DFT results

We ran r2SCAN on HSE06 geometries on Hg on Sn's site in rutile SnO2 (P42/mnm) (charge -1, spin 1/2, about C2h symmetry, nucleus: Hg with 6 O at 2.14 to 2.31 Å, part of the defect and with the most spin) (remark: the isotropic part lacks core polarization) and found that its isotropic hyperfine constant a<sub>iso</sub> of mercury-199 is -1197 MHz and its anisotropic ¹⁹⁹Hg hyperfine constant b (A∥ = a + 2b) is -161 MHz.